With r²SCAN+D3(BJ)-ATM+SOC, we obtain for a palladium atom occupying an iridium lattice site in tetragonal Ir₂CuZn₅ in I4/mmm, no. 139 (1 in 8) (remark: doubtful: it includes the strain energy of another functional's geometry) a substitution energy E_sub of -0.5 eV.
With PET-MAD-S 1.6 (machine-learned potential), we obtain for Ga substituting for Ta in TaS2 in R-3m (1 in 8) (remark: doubtful: it includes the strain energy of another functional's geometry) a substitution energy E_sub of 2.1 eV.
Calculations on Sb substituting for Ge in Mo4GaGeC2 in P-6m2 (1 in 4) with DFT-r2SCAN yield a substitution energy E_sub of 0.9 eV.
With SevenNet-l3i5 (machine-learned potential), we obtain for a lead atom occupying a tungsten lattice site in orthorhombic WP₂ in Cmc2₁, no. 36 (1 in 12) a substitution energy E_sub of 3.8 eV.